Compound; Symmetry; Functional; Result
YPd2Si; Pnma; r2SCAN; "mean Bader basin volume (Y) 14.7 Å³; mean Bader basin volume (Pd) 20.2 Å³; mean Bader basin volume (Si) 14.9 Å³"
Pd2Cu3Ag2; C2/m; r2SCAN; "mean Bader basin volume (Pd) 16.3 Å³; mean Bader basin volume (Cu) 11.8 Å³; mean Bader basin volume (Ag) 15.5 Å³"
BiS2; P21; r2SCAN+rVV10; "mean Bader basin volume (Bi) 22.0 Å³; mean Bader basin volume (S) 25.0 Å³"
Co2Ni5Pd; Pbam; r2SCAN; "mean Bader basin volume (Co) 10.5 Å³; mean Bader basin volume (Ni) 10.9 Å³; mean Bader basin volume (Pd) 14.8 Å³"
La3AgSn2; Pnma; r2SCAN; "mean Bader basin volume (La) 27.7 Å³; mean Bader basin volume (Ag) 26.0 Å³; mean Bader basin volume (Sn) 40.0 Å³"
Hf6CrGa2; P-62m; r2SCAN; "mean Bader basin volume (Hf) 18.1 Å³; mean Bader basin volume (Cr) 20.8 Å³; mean Bader basin volume (Ga) 23.7 Å³"
RbInVBr6; P-31c; r2SCAN+U+rVV10; "mean Bader basin volume (Rb) 29.3 Å³; mean Bader basin volume (In) 15.3 Å³; mean Bader basin volume (V) 12.2 Å³; mean Bader basin volume (Br) 38.3 Å³"
C2H6BaN8O4; C2/c; r2SCAN+rVV10; "mean Bader basin volume (Ba) 25.0 Å³; mean Bader basin volume (C) 4.1 Å³; mean Bader basin volume (O) 16.7 Å³; mean Bader basin volume (N) 12.0 Å³; mean Bader basin volume (H) 1.9 Å³"
Sc4Rh2PtSn; R-3m; r2SCAN; "mean Bader basin volume (Sc) 10.7 Å³; mean Bader basin volume (Rh) 24.8 Å³; mean Bader basin volume (Pt) 27.0 Å³; mean Bader basin volume (Sn) 27.0 Å³"
RhPdZnIn; F-43m; r2SCAN; "mean Bader basin volume (Rh) 17.8 Å³; mean Bader basin volume (Pd) 17.1 Å³; mean Bader basin volume (Zn) 11.7 Å³; mean Bader basin volume (In) 14.5 Å³"
AgHg4F10; C2/m; r2SCAN; "mean Bader basin volume (Ag) 15.0 Å³; mean Bader basin volume (Hg) 17.2 Å³; mean Bader basin volume (F) 12.7 Å³"
vacancy-ordered double perovskite potassium hexachloropalladate(IV); -; r2SCAN; "mean Bader basin volume (K) 21.6 Å³; mean Bader basin volume (Pd) 12.5 Å³; mean Bader basin volume (Cl) 29.4 Å³"